First-principles data

Task: estimate the DFT-PBEsol result for Zr on the Y site in Y₂PtCu₄Ga₃ (space group P4̄m2) (site fraction 1/8).
Answer: electronic density of states near the Fermi level (within about 0.4 eV) 0.537 states/eV per atom

Q: What does DFT (r2SCAN) give for Sr₂PtH₆ (space group Cmce)?
A: The lattice constant a is 13.76 Å, the b is 5.627 Å and the c lattice constant is 5.627 Å.